First-principles data

RuCl2(CO)3* on mixed Ru/Si-terminated RuSi(110) (CsCl structure) by rev-vdW-DF2 => d(Ru–Cl) in the adsorbate 2.54 angstrom